Task: estimate the DFT-r2SCAN result for ordered Ta0.5Nb0.5Pd2 (#65) (ε_biax = -1% in the (001) plane).
Answer: D(E) averaged from about 0.2 eV below to about 0.2 eV above E_F 0.509 states/eV per atom, total energy per atom referenced to zero strain 4.419 meV/atom and average in-plane normal stress (+ tensile, − compressive) -4.677 GPa

Task: estimate the optB88-vdW result for Zr2Hf2C3O (#166) (pressure: 15 GPa).
Answer: D(E) averaged from about 0.2 eV below to about 0.2 eV above E_F 0.289 states/eV per atom

Q: What does optB88-vdW give for CaSrBa2Se3S (#12) (ordered C2/m structure with 50% unlike-atom pairs) (remark: doubtful: it includes the strain energy of another functional's geometry)?
A: The energy relative to the Pm ordering is 10.13 meV/atom.

Q: What does DFT-PBEsol give for Co3W (#123)?
A: The E_form is 0.1 eV per atom.